Computed values

Crystal  Theory  Remark  Excess energy of Sn on a substitutional site over the most favorable Sn configuration there [eV]  Relative energy of the substitutional Sn–vacancy pair on Rh sites, referenced to the most stable Sn state there [eV]
Sn diffusion in bulk Rh  PBEsol  the same calculation in r2SCAN missed its lab check  0.00  1.69